Relaxed structures from a DFT study of a Ge vacancy near the interface of HfO2 on Ge(001)

They can include metastable forms and reference structures, such as a clean host or a free molecule. Learned potentials proposed many of the starting structures, and made any amorphous part.

A periodic cell (Ge87H4Hf37O86, charge +1, net moment 1 μB), relaxed in HSE06:
214
Lattice="11.3521 0 0 0 11.3521 0 -0.0988 -0.4446 27.7928" pbc="T T T"
Ge 0.328 2.379 0.484
Ge 8.124 5.493 0.545
Ge 5.838 7.921 0.504
Ge 11.105 8.702 0.496
Ge 3.253 4.957 0.62
Ge 2.629 -0.001 0.655
Ge 5.076 3.194 0.653
Ge 8.822 11.198 0.707
Ge 9.804 6.971 1.708
Ge 7.067 9.743 1.726
Ge 1.433 4.037 1.943
Ge 4.175 6.847 1.935
Ge 4.185 1.337 1.95
Ge 6.905 4.049 2.042
Ge 1.294 9.846 2.023
Ge 10.079 1.347 2.099
Ge 11.271 5.551 3.172
Ge 5.664 11.196 3.208
Ge 2.772 8.363 3.293
Ge 8.462 8.373 3.258
Ge 8.474 2.706 3.365
Ge 2.766 2.636 3.458
Ge 5.618 5.561 3.46
Ge 0.006 11.222 3.55
Ge 7.057 1.229 4.715
Ge 9.896 4.184 4.733
Ge 1.343 6.924 4.669
Ge 4.24 9.807 4.698
Ge 4.193 4.101 4.804
Ge 7.078 7.002 4.783
Ge 9.843 9.762 4.768
Ge 1.407 1.285 4.942
Ge 2.752 5.54 6.136
Ge 11.271 8.309 6.119
Ge 5.657 2.679 6.152
Ge 11.298 2.769 6.218
Ge 8.496 5.582 6.2
Ge 5.665 8.443 6.172
Ge 2.902 11.213 6.249
Ge 8.463 11.215 6.167
Ge 4.217 6.931 7.528
Ge 1.296 9.778 7.517
Ge 9.862 1.312 7.581
Ge 7.042 4.137 7.572
Ge 1.389 4.189 7.633
Ge 7.093 9.829 7.626
Ge 4.288 1.329 7.676
Ge 9.924 6.97 7.668
Ge 2.975 8.594 8.796
Ge 11.302 -0.131 8.963
Ge 2.843 2.811 9.047
Ge 8.492 2.773 8.994
Ge 5.634 5.574 9.012
Ge 5.72 -0.107 9.056
Ge 0.072 5.641 9.1
Ge 8.512 8.427 9.063
Ge 1.389 1.301 10.308
Ge 9.955 4.182 10.401
Ge 6.99 7.069 10.415
Ge 4.302 9.773 10.448
Ge 7.152 1.336 10.451
Ge 4.143 4.326 10.544
Ge 10.043 9.76 10.501
Ge 2.821 -0.095 11.684
Ge 8.531 5.692 11.714
Ge 11.304 2.628 11.755
Ge 5.658 2.774 11.839
Ge 8.623 -0.067 11.953
Ge 5.375 8.154 11.978
Ge 0.21 8.306 11.971
Ge 2.589 5.828 12.059
Ge 6.955 9.848 12.955
Ge 4.175 1.325 13.116
Ge 7.265 4.124 13.085
Ge 1.249 4.09 13.168
Ge 9.928 6.989 13.319
Ge 1.562 9.938 13.299
Ge 10.054 1.345 13.436
Ge 5.882 5.64 14.331
Ge 3.583 6.41 14.334
Ge 5.555 -0.167 14.423
Ge 10.797 5.045 14.498
Ge 8.162 8.391 14.479
Ge 2.697 2.609 14.58
Ge 9.068 3.304 14.581
O 6.76 7.217 14.703
Ge 3.23 8.806 14.701
Ge 0.444 0.201 14.873
O 4.444 10.051 15.293
H 6.351 0.555 15.524
O 1.668 1.424 15.563
O 3.842 3.372 15.618
H 11.277 5.309 15.914
O 3.032 5.892 16.017
O 5.939 5.223 16.077
O 8.049 8.85 16.206
O 8.63 3.072 16.272
O 2.544 8.631 16.312
O 11.089 10.814 16.257
O 8.494 5.997 16.691
Hf 6.634 7.176 16.853
O -0.018 7.96 17.051
O 4.976 8.098 17.192
O 4.321 0.678 17.418
Hf 4.138 4.432 17.357
Hf 1.834 7.023 17.425
O 8.08 0.615 17.545
O 5.755 3.097 17.544
Hf 7.508 4.248 17.478
Hf 4.114 9.874 17.603
O 2.136 10.669 17.671
O 2.385 3.326 17.822
O 0.322 5.684 17.882
Hf 2.398 1.264 17.972
Hf 0.296 9.784 17.977
Hf 6.212 1.188 18.067
Hf 8.151 9.923 18.086
O 6.16 10.383 18.052
Hf 9.868 6.769 18.185
O 5.867 5.696 18.372
O 7.649 7.815 18.511
O 0.472 1.386 18.639
Hf 9.703 1.626 18.608
O 2.945 5.685 18.644
O 9.93 10.927 18.663
O 10.446 3.581 18.905
O 1.869 8.351 18.914
O 8.009 2.802 18.989
O 8.323 5.34 18.965
O 9.947 8.664 19.003
Hf 0.999 4.175 19.079
O 4.081 9.908 19.625
O 2.826 1.1 19.929
O 4.206 3.704 19.891
Hf 6.81 6.537 19.936
O 5.772 0.951 19.969
O 0.59 10.327 20.021
O 10.24 6.201 20.096
O 7.871 10.252 20.119
Hf 9.14 4.191 20.452
O 6.01 8.238 20.572
O 10.022 1.502 20.651
O 1.175 2.92 20.722
Hf 3.422 5.443 20.711
Hf 2.449 9.162 20.733
Hf 9.81 9.97 20.695
O 1.351 5.385 20.757
Hf 5.853 10.294 20.802
Hf 0.857 0.926 20.897
Hf 4.418 2.08 21.006
O 3.342 7.388 21.239
O 7.878 5.564 21.331
O 5.37 5.807 21.413
O 10.504 4.445 21.917
Hf 10.875 6.664 21.943
O 9.408 8.382 21.855
O 8.118 3.162 21.998
O 0.793 8.333 21.961
O 4.12 9.584 22.077
O 1.911 10.858 22.077
O 10.711 -0.355 22.247
O 5.309 0.373 22.373
Hf 5.08 7.781 22.394
O 3.122 1.796 22.506
Hf 1.013 3.975 22.473
O 3.051 4.459 22.474
O 8.047 0.35 22.559
O 5.321 3.161 22.605
Hf 9.408 1.707 22.706
Hf 6.76 4.566 22.701
O 6.66 9.318 22.746
O 0.274 1.975 23.028
O 6.692 6.771 23.34
Hf 3.532 -0.107 23.391
O 0.807 5.861 23.41
Hf 0.568 9.764 23.399
O 9.512 6.439 23.454
Hf 8.314 8.178 23.666
Hf 6.682 -0.179 23.946
Hf 3.728 3.281 23.98
O 2.412 9.697 24.238
O 4.539 7.51 24.323
O 9.488 3.37 24.446
O 10.305 8.963 24.396
O 1.665 3.666 24.521
O 7.253 4.676 24.629
O 9.592 0.923 24.677
O 4.869 10.488 24.748
O 2.839 1.391 24.891
O 4.696 4.76 24.889
O 7.995 9.891 24.906
O 6.958 1.542 25.031
Hf 0.853 1.706 25.006
O 0.362 -0.275 25.064
Hf 9.226 5.355 25.099
Hf 5.991 6.309 25.269
Hf 1.39 5.707 25.39
O 8.026 7.039 25.47
Hf 3.592 8.825 25.617
Hf 9.79 10.496 25.608
Hf 8.57 2.254 25.845
O 2.143 7.461 25.805
O 10.938 5.689 26.067
O 11 2.284 26.64
O 5.186 7.789 26.67
O 8.571 4.105 26.943
O 2.449 4.777 26.867
O 8.649 0.42 27.042
H 5.463 2.335 27.048
H 0.388 7.869 27.016
O 3.289 9.906 27.275
O 6.671 6.036 27.63
O 9.909 9.614 27.612
O 1.436 0.754 27.674

A periodic cell (Ge87H4Hf37O86), relaxed in HSE06:
214
Lattice="11.3521 0 0 0 11.3521 0 -0.0988 -0.4446 27.7928" pbc="T T T"
Ge 0.342 2.377 0.499
Ge 8.143 5.486 0.548
Ge 5.856 7.912 0.511
Ge 11.127 8.695 0.509
Ge 3.272 4.948 0.647
Ge 2.642 -0.004 0.657
Ge 5.097 3.191 0.668
Ge 8.844 11.182 0.722
Ge 9.828 6.962 1.719
Ge 7.093 9.728 1.746
Ge 4.203 1.332 1.957
Ge 1.452 4.03 1.964
Ge 4.202 6.84 1.954
Ge 1.314 9.844 2.037
Ge 10.102 1.334 2.113
Ge 6.926 4.048 2.055
Ge 11.307 5.562 3.186
Ge 5.681 11.186 3.212
Ge 2.795 8.356 3.303
Ge 8.494 8.36 3.286
Ge 8.506 2.711 3.37
Ge 2.784 2.629 3.477
Ge 5.656 5.565 3.487
Ge 0.035 11.221 3.574
Ge 7.087 1.225 4.702
Ge 9.934 4.193 4.733
Ge 1.373 6.929 4.703
Ge 4.26 9.795 4.7
Ge 4.21 4.112 4.817
Ge 7.113 7.007 4.83
Ge 9.888 9.747 4.799
Ge 1.442 1.276 4.973
Ge 5.692 2.684 6.13
Ge -0.015 2.792 6.221
Ge 2.792 5.561 6.183
Ge 8.589 5.609 6.234
Ge 0.005 8.345 6.185
Ge 5.644 8.418 6.199
Ge 8.489 11.213 6.16
Ge 2.899 11.157 6.263
Ge 7.1 4.144 7.528
Ge 4.327 1.289 7.604
Ge 9.898 1.321 7.552
Ge 4.151 7.031 7.616
Ge 7.099 9.828 7.594
Ge 1.39 4.225 7.67
Ge 10.071 6.956 7.749
Ge 1.455 9.686 7.653
Ge 0.011 -0.117 8.908
Ge 2.868 2.748 8.947
Ge 5.651 5.583 8.905
Ge 5.73 -0.106 9.038
Ge 8.53 2.782 8.976
Ge 8.551 8.437 9.004
Ge 0.3 5.73 9.35
Ge 2.635 8.167 9.287
Ge 1.411 1.319 10.294
Ge 9.998 4.198 10.337
Ge 7.059 7.018 10.313
Ge 4.213 9.787 10.263
Ge 7.14 1.375 10.392
Ge 4.216 4.242 10.368
Ge 9.976 9.883 10.418
Ge 2.563 5.746 11.593
Ge 2.842 -0.093 11.65
Ge 0.016 2.702 11.736
Ge 8.543 5.67 11.679
Ge 5.617 8.419 11.711
Ge 5.67 2.797 11.807
Ge 8.625 0.036 11.909
Ge 0.026 8.536 11.97
Ge 7.019 9.961 13.02
Ge 4.155 1.363 13.072
Ge 1.324 4.21 13.134
Ge 7.249 4.158 13.079
Ge 4.093 7.054 13.124
Ge 9.904 7.019 13.262
Ge 1.51 10.007 13.27
Ge 10.068 1.43 13.385
Ge 5.83 5.713 14.247
Ge 5.498 -0.116 14.422
Ge 10.837 5.119 14.449
Ge 9.084 3.375 14.549
Ge 8.171 8.415 14.482
Ge 2.689 2.64 14.552
Ge 3.179 8.82 14.628
O 6.751 7.268 14.661
Ge 0.377 0.257 14.86
O 4.386 10.074 15.24
H 6.305 0.57 15.535
O 1.604 1.474 15.493
O 3.807 3.264 15.681
H -0.054 5.389 15.87
O 5.814 5.308 15.973
O 8.641 3.105 16.227
O 2.569 8.543 16.222
O 8.052 8.865 16.203
O 11.066 10.826 16.239
O 2.998 5.803 16.252
O 8.463 6.003 16.655
Hf 6.613 7.172 16.817
O -0.019 7.966 17.044
O 4.999 8.145 17.187
Hf 4.035 4.512 17.309
O 4.321 0.679 17.443
Hf 1.851 6.962 17.408
O 5.784 3.105 17.485
Hf 7.494 4.236 17.456
O 8.081 0.619 17.555
Hf 4.101 9.881 17.603
O 2.133 10.681 17.586
O 2.333 3.321 17.897
O 0.29 5.674 17.871
Hf 2.408 1.279 17.999
Hf 0.313 9.775 17.961
Hf 6.215 1.22 18.075
Hf 8.134 9.919 18.092
O 6.158 10.398 18.077
Hf 9.86 6.763 18.169
O 5.867 5.695 18.315
O 7.639 7.807 18.491
Hf 9.717 1.6 18.629
O 0.475 1.3 18.676
O 9.927 10.895 18.658
O 2.859 5.647 18.794
O 10.466 3.544 18.918
O 8.323 5.336 18.938
O 1.939 8.387 18.867
O 8.016 2.805 18.97
O 9.955 8.629 19.019
Hf 0.995 4.237 19.141
O 4.081 9.923 19.623
O 2.831 1.086 19.946
Hf 6.792 6.529 19.903
O 5.788 0.961 19.982
O 4.229 3.698 20.001
O 0.602 10.289 20.017
O 10.253 6.15 20.087
O 7.882 10.237 20.131
Hf 9.135 4.182 20.434
O 6.008 8.232 20.558
O 10.018 1.484 20.663
O 1.185 2.915 20.745
Hf 2.457 9.145 20.719
Hf 9.825 9.93 20.688
Hf 3.411 5.42 20.794
Hf 5.857 10.294 20.787
Hf 0.859 0.909 20.888
O 1.314 5.405 20.873
Hf 4.434 2.063 21.051
O 7.866 5.56 21.299
O 3.347 7.384 21.264
O 5.371 5.811 21.421
O 10.486 4.389 21.926
Hf 10.896 6.622 21.939
O 9.416 8.349 21.852
O 8.105 3.156 21.985
O 0.796 8.303 21.961
O 4.135 9.584 22.067
O 1.915 10.841 22.074
O 10.717 10.965 22.241
O 5.317 0.364 22.383
Hf 5.097 7.784 22.394
O 3.125 1.783 22.541
Hf 0.996 3.94 22.52
O 8.049 0.365 22.583
O 3.031 4.452 22.559
Hf 9.411 1.719 22.718
O 5.32 3.158 22.66
Hf 6.765 4.563 22.691
O 6.675 9.308 22.741
O 0.273 1.946 23.056
O 6.698 6.761 23.342
Hf 3.536 -0.128 23.394
O 9.507 6.406 23.444
Hf 0.571 9.739 23.392
O 0.767 5.819 23.463
Hf 8.325 8.155 23.659
Hf 6.689 -0.195 23.953
Hf 3.729 3.263 24.032
O 2.419 9.669 24.231
O 4.548 7.493 24.323
O 9.472 3.345 24.445
O 10.308 8.938 24.393
O 1.651 3.632 24.575
O 7.247 4.668 24.621
O 9.605 0.903 24.69
O 4.872 10.464 24.749
O 2.845 1.361 24.919
O 8.001 9.869 24.907
Hf 0.859 1.667 25.035
O 4.686 4.744 24.958
O 0.369 -0.314 25.076
O 6.962 1.513 25.061
Hf 9.224 5.337 25.097
Hf 5.992 6.293 25.275
Hf 1.376 5.68 25.427
O 8.035 7.02 25.47
Hf 3.593 8.803 25.62
Hf 9.794 10.47 25.611
O 2.149 7.437 25.811
Hf 8.579 2.226 25.862
O 10.919 5.673 26.099
O 10.996 2.265 26.656
O 5.196 7.78 26.677
O 8.565 4.085 26.944
O 2.44 4.77 26.906
H 0.414 7.87 27.028
O 8.659 0.396 27.053
H 5.486 2.337 27.062
O 3.286 9.899 27.268
O 6.688 6.029 27.634
O 9.926 9.599 27.618
O 1.452 0.757 27.673

A periodic cell (Ge87H4Hf37O86, charge -1, net moment 1 μB), relaxed in HSE06:
214
Lattice="11.3521 0 0 0 11.3521 0 -0.0988 -0.4446 27.7928" pbc="T T T"
Ge 11.082 8.837 0.438
Ge 0.427 2.481 0.501
Ge 8.194 5.543 0.521
Ge 5.89 7.971 0.495
Ge 2.712 0.06 0.605
Ge 8.77 0.013 0.665
Ge 5.141 3.263 0.686
Ge 3.335 5.04 0.693
Ge 9.851 7.051 1.678
Ge 7.102 9.815 1.717
Ge 4.238 1.388 1.951
Ge 1.507 4.108 1.988
Ge 6.979 4.125 2.049
Ge 4.257 6.917 1.98
Ge 1.326 9.924 1.965
Ge 10.123 1.428 2.056
Ge 11.319 5.633 3.17
Ge 8.503 8.434 3.248
Ge 5.695 11.236 3.216
Ge 2.795 8.43 3.274
Ge 8.534 2.77 3.363
Ge 2.82 2.679 3.477
Ge 5.696 5.616 3.49
Ge 0.033 11.29 3.513
Ge 7.11 1.275 4.703
Ge 9.941 4.25 4.727
Ge 1.385 6.989 4.683
Ge 4.257 9.857 4.692
Ge 4.259 4.142 4.811
Ge 7.133 7.073 4.805
Ge 9.886 9.824 4.756
Ge 1.437 1.33 4.935
Ge 2.822 5.586 6.133
Ge -0.018 8.414 6.127
Ge 8.49 -0.096 6.177
Ge 5.712 2.708 6.159
Ge -0.019 2.823 6.213
Ge 8.564 5.648 6.213
Ge 5.651 8.458 6.174
Ge 2.88 11.217 6.238
Ge 4.31 1.316 7.622
Ge 9.902 1.351 7.587
Ge 7.11 4.171 7.563
Ge 1.411 4.253 7.62
Ge 4.161 7.063 7.569
Ge 1.44 9.745 7.589
Ge 7.082 9.862 7.608
Ge 10.031 7.01 7.663
Ge -0.001 -0.133 8.94
Ge 5.61 5.598 8.923
Ge 2.841 2.776 8.972
Ge 8.567 2.838 9.032
Ge 8.55 8.452 9.004
Ge 5.649 -0.143 9.07
Ge 2.489 8.082 9.121
Ge 0.349 5.882 9.168
Ge 1.399 1.315 10.328
Ge 7.062 7.009 10.313
Ge 4.084 9.694 10.295
Ge 7.12 1.357 10.391
Ge 4.126 4.304 10.425
Ge 10.104 4.296 10.373
Ge 10.048 9.776 10.476
Ge 2.775 -0.136 11.723
Ge 8.562 5.685 11.713
Ge 5.58 8.368 11.714
Ge 0.038 2.71 11.799
Ge 5.62 2.785 11.81
Ge 2.479 5.781 11.794
Ge 8.613 -0.024 11.883
Ge 0.188 8.258 11.945
Ge 7.014 9.899 13.016
Ge 4.13 1.34 13.128
Ge 7.262 4.106 13.055
Ge 4.131 6.976 13.187
Ge 1.324 4.171 13.295
Ge 9.905 7.01 13.342
Ge 1.439 9.903 13.328
Ge 10.035 1.357 13.384
Ge 5.871 5.639 14.274
Ge 5.501 -0.175 14.415
Ge 10.766 5.061 14.524
Ge 8.15 8.367 14.522
Ge 9.054 3.287 14.56
Ge 3.185 8.754 14.617
Ge 2.606 2.53 14.677
O 6.739 7.209 14.685
Ge 0.239 0.089 14.912
O 4.4 10.001 15.233
H 6.331 0.495 15.53
O 1.466 1.332 15.529
O 5.844 5.186 15.987
H 11.197 5.291 15.96
O 3.503 2.827 16.127
O 2.61 8.447 16.227
O 7.949 8.811 16.234
O 8.608 3.013 16.25
O 10.878 10.782 16.345
O 2.991 5.614 16.366
O 8.443 5.932 16.675
Hf 6.562 7.103 16.835
O 0.024 7.891 17
O 4.952 8.054 17.213
O 4.309 0.533 17.334
Hf 1.823 6.895 17.419
O 8.073 0.483 17.51
O 5.75 3.013 17.507
Hf 7.456 4.171 17.458
Hf 3.955 4.38 17.549
Hf 4.006 9.796 17.538
O 2.066 10.639 17.526
Hf 2.405 1.298 17.7
O 0.247 5.631 17.924
Hf 6.19 1.09 17.957
Hf 0.237 9.69 18.035
O 2.185 3.314 18.118
Hf 9.815 6.689 18.168
Hf 8.155 9.802 18.155
O 6.086 10.279 18.199
O 5.822 5.604 18.345
Hf 9.713 1.529 18.541
O 7.569 7.703 18.516
O 0.475 1.201 18.577
O 9.833 8.599 18.759
O 2.782 5.659 18.897
O 1.848 8.311 18.892
O 9.837 10.876 18.887
O 8.017 2.71 18.963
O 10.436 3.464 18.969
O 8.301 5.247 18.959
Hf 0.885 4.258 19.29
O 3.932 9.871 19.559
O 2.867 1.121 19.75
O 5.729 0.969 19.854
O 4.231 3.758 19.875
Hf 6.757 6.435 19.914
O 0.61 10.211 20.043
O 7.723 10.176 20.132
O 10.215 6.133 20.175
Hf 9.046 4.03 20.46
O 5.953 8.16 20.519
Hf 0.989 0.847 20.646
O 10.043 1.376 20.615
Hf 5.715 10.237 20.554
Hf 2.407 9.098 20.738
O 1.23 2.868 20.831
Hf 3.386 5.433 20.849
Hf 4.412 2.085 20.895
O 1.23 5.437 21.01
Hf 9.53 10.433 20.995
O 7.822 5.438 21.32
O 3.335 7.356 21.338
O 5.35 5.784 21.466
O 10.439 3.919 21.917
Hf 10.974 6.748 21.931
O 9.536 8.6 21.907
O 8.051 3.031 22.048
O 4.176 9.554 22.023
O 2.015 10.838 21.985
O 0.889 8.324 22.124
O 5.426 0.32 22.218
O 10.914 -0.116 22.355
O 8.362 0.165 22.377
Hf 5.157 7.764 22.398
O 3.211 1.747 22.477
O 5.334 3.144 22.501
O 3.031 4.388 22.53
Hf 1.006 3.898 22.625
O 6.751 9.221 22.738
Hf 9.664 1.869 22.753
Hf 6.759 4.507 22.759
Hf 3.646 -0.125 23.288
O 0.343 2.074 23.41
O 9.535 6.449 23.353
O 6.76 6.706 23.365
Hf 0.605 9.883 23.438
O 0.641 5.728 23.518
Hf 8.384 8.211 23.644
Hf 6.792 -0.198 23.741
Hf 3.851 3.212 23.971
O 4.607 7.503 24.33
O 2.442 9.864 24.291
O 9.526 3.407 24.428
O 10.34 9.07 24.431
O 9.331 0.985 24.63
O 4.999 10.439 24.618
O 1.872 3.702 24.67
O 7.371 4.575 24.713
O 6.754 1.609 24.765
O 4.876 4.736 24.774
O 3.108 1.408 24.913
O 7.989 9.9 24.888
O 0.31 -0.145 25.131
Hf 9.354 5.387 25.061
Hf 1.134 1.725 25.243
Hf 6.08 6.312 25.284
Hf 1.446 5.73 25.45
O 8.121 7.017 25.452
Hf 3.672 8.871 25.563
Hf 9.735 10.628 25.592
Hf 8.284 2.413 25.659
O 2.186 7.524 25.683
O 10.989 5.742 26.145
O 11.202 2.464 26.668
O 5.231 7.811 26.657
O 8.624 4.131 26.94
O 2.573 4.972 26.944
H 0.308 8.032 26.917
O 8.525 0.582 26.997
H 5.508 2.424 27.063
O 3.377 9.954 27.233
O 1.577 0.882 27.603
O 6.72 6.078 27.613
O 9.87 9.769 27.588

A periodic cell (Ge87H4Hf37O86, charge -2), relaxed in HSE06:
214
Lattice="11.3521 0 0 0 11.3521 0 -0.0988 -0.4446 27.7928" pbc="T T T"
Ge 11.087 8.817 0.449
Ge 0.415 2.473 0.506
Ge 8.188 5.535 0.523
Ge 5.888 7.963 0.499
Ge 2.708 0.06 0.607
Ge 8.779 -0.007 0.673
Ge 5.132 3.259 0.683
Ge 3.327 5.034 0.699
Ge 9.85 7.037 1.687
Ge 7.103 9.804 1.724
Ge 4.237 1.385 1.955
Ge 1.497 4.101 1.99
Ge 4.252 6.91 1.982
Ge 1.331 9.912 1.968
Ge 10.124 1.411 2.068
Ge 6.97 4.115 2.051
Ge 11.316 5.623 3.186
Ge 5.693 11.228 3.22
Ge 2.796 8.42 3.287
Ge 8.504 8.421 3.259
Ge 8.53 2.761 3.367
Ge 2.814 2.674 3.482
Ge 5.688 5.608 3.497
Ge 0.037 11.268 3.523
Ge 7.109 1.265 4.71
Ge 9.935 4.236 4.738
Ge 1.385 6.98 4.703
Ge 4.262 9.849 4.703
Ge 4.242 4.145 4.823
Ge 7.13 7.062 4.812
Ge 9.896 9.799 4.774
Ge 1.437 1.315 4.939
Ge 5.702 2.706 6.158
Ge -0.016 2.805 6.216
Ge 2.806 5.576 6.173
Ge 8.567 5.647 6.224
Ge -0.013 8.39 6.17
Ge 5.649 8.442 6.187
Ge 2.877 11.208 6.249
Ge 8.495 11.238 6.178
Ge 4.31 1.316 7.626
Ge 9.9 1.334 7.589
Ge 7.102 4.165 7.562
Ge 4.142 7.082 7.598
Ge 1.472 9.722 7.621
Ge 7.091 9.85 7.615
Ge 1.351 4.256 7.65
Ge 10.051 6.953 7.705
Ge 5.606 5.601 8.921
Ge 0.006 11.206 8.942
Ge 2.823 2.776 8.964
Ge 8.545 2.812 9.029
Ge 8.563 8.431 9.007
Ge 5.673 -0.125 9.074
Ge 2.506 8.089 9.22
Ge 0.367 5.869 9.285
Ge 1.398 1.308 10.337
Ge 10.078 4.259 10.328
Ge 7.061 7.004 10.322
Ge 4.114 9.726 10.262
Ge 7.12 1.357 10.396
Ge 4.112 4.309 10.415
Ge 10.062 9.758 10.481
Ge 2.793 -0.138 11.721
Ge 8.563 5.659 11.7
Ge 5.582 8.386 11.705
Ge 0.012 2.701 11.788
Ge 5.612 2.793 11.808
Ge 2.446 5.807 11.765
Ge 8.619 -0.029 11.879
Ge 0.243 8.234 11.929
Ge 7.025 9.896 13.021
Ge 4.127 1.345 13.131
Ge 7.25 4.11 13.065
Ge 4.121 6.987 13.169
Ge 1.311 4.17 13.273
Ge 9.914 7.004 13.315
Ge 1.442 9.912 13.334
Ge 10.035 1.348 13.392
Ge 5.857 5.649 14.271
Ge 5.506 -0.171 14.411
Ge 10.758 5.057 14.509
Ge 8.162 8.358 14.515
Ge 9.05 3.281 14.557
Ge 3.189 8.762 14.611
Ge 2.601 2.541 14.669
O 6.737 7.214 14.691
Ge 0.245 0.092 14.912
O 4.409 10.004 15.243
H 6.322 0.5 15.538
O 1.466 1.345 15.544
H 11.191 5.289 15.945
O 5.834 5.198 15.993
O 3.499 2.836 16.127
O 2.622 8.451 16.23
O 7.962 8.805 16.236
O 8.62 3.014 16.262
O 2.99 5.618 16.364
O 10.884 10.79 16.355
O 8.443 5.934 16.678
Hf 6.567 7.108 16.831
O 0.029 7.895 17
O 4.956 8.051 17.233
O 4.311 0.538 17.334
Hf 1.828 6.9 17.415
O 8.079 0.486 17.508
O 5.757 3.015 17.504
Hf 7.463 4.175 17.454
Hf 3.964 4.388 17.539
Hf 4.008 9.797 17.527
O 2.072 10.644 17.528
Hf 2.41 1.306 17.681
Hf 6.194 1.092 17.948
O 0.252 5.638 17.93
Hf 0.241 9.696 18.029
O 2.196 3.318 18.125
Hf 8.161 9.804 18.148
Hf 9.819 6.694 18.165
O 6.093 10.281 18.197
O 5.828 5.603 18.352
Hf 9.717 1.534 18.532
O 7.579 7.704 18.517
O 0.482 1.208 18.576
O 9.839 8.605 18.76
O 2.791 5.663 18.896
O 1.853 8.312 18.892
O 9.841 10.882 18.888
O 8.025 2.712 18.967
O 10.444 3.467 18.97
O 8.31 5.247 18.958
Hf 0.893 4.262 19.287
O 3.937 9.876 19.553
O 2.873 1.127 19.749
O 5.734 0.973 19.848
O 4.24 3.761 19.883
Hf 6.765 6.438 19.911
O 0.615 10.215 20.04
O 7.728 10.18 20.131
O 10.22 6.141 20.175
Hf 9.052 4.029 20.458
O 5.96 8.164 20.516
Hf 5.72 10.242 20.544
Hf 0.997 0.852 20.636
O 10.048 1.38 20.615
Hf 2.414 9.102 20.731
O 1.233 2.872 20.833
Hf 3.392 5.436 20.848
Hf 4.417 2.085 20.894
O 1.236 5.439 21.009
Hf 9.536 10.438 20.991
O 7.83 5.44 21.317
O 3.341 7.36 21.335
O 5.356 5.787 21.467
O 10.442 3.924 21.921
Hf 10.979 6.748 21.931
O 9.541 8.603 21.906
O 8.055 3.033 22.044
O 4.184 9.561 22.017
O 2.022 10.84 21.981
O 0.895 8.325 22.117
O 5.433 0.326 22.216
O 10.92 -0.116 22.354
O 8.368 0.171 22.379
Hf 5.163 7.77 22.394
O 3.215 1.75 22.477
O 5.338 3.146 22.512
O 3.034 4.393 22.533
Hf 1.009 3.898 22.626
O 6.758 9.225 22.738
Hf 9.667 1.869 22.756
Hf 6.765 4.511 22.754
Hf 3.652 -0.122 23.285
O 0.345 2.076 23.416
O 9.54 6.446 23.354
O 6.764 6.716 23.359
Hf 0.614 9.883 23.431
O 0.652 5.732 23.514
Hf 8.389 8.208 23.642
Hf 6.797 -0.201 23.741
Hf 3.851 3.218 23.976
O 4.611 7.507 24.325
O 2.454 9.856 24.278
O 9.514 3.4 24.43
O 10.354 9.06 24.428
O 9.369 0.971 24.634
O 5.006 10.445 24.617
O 1.87 3.701 24.673
O 7.361 4.601 24.701
O 6.792 1.597 24.779
O 4.863 4.741 24.79
O 3.108 1.409 24.912
O 8.003 9.901 24.884
O 0.33 -0.158 25.131
Hf 9.343 5.383 25.063
Hf 1.133 1.719 25.25
Hf 6.081 6.315 25.283
Hf 1.447 5.727 25.452
O 8.124 7.025 25.451
Hf 3.673 8.868 25.566
Hf 9.753 10.61 25.598
Hf 8.323 2.376 25.687
O 2.191 7.521 25.682
O 10.986 5.733 26.136
O 11.175 2.441 26.667
O 5.23 7.812 26.658
O 8.617 4.125 26.934
O 2.558 4.966 26.95
H 0.304 8.011 26.924
O 8.544 0.566 27
H 5.497 2.426 27.057
O 3.367 9.963 27.22
O 1.573 0.885 27.598
O 6.717 6.073 27.604
O 9.88 9.754 27.589
